amorphous InGaZnO4 of low density (5.53 g/cm³), 10 non-hydroxyl O atoms (those within 4 Å of the defect) at interstitial H (charge +1; as a hydroxyl; nearest metals Zn at 2.5 Å, Zn at 2.5 Å, In at 2.8 Å, Zn at 3.4 Å and In at 3.5 Å); r2SCAN (remark: not checked against measurements; a learned potential made the glass; without the cell's charged background, about 0.2 eV higher per unit of positive charge); average initial-state O 1s core-level binding energy shift relative to the same atoms in the defect-free structure: 0.16 eV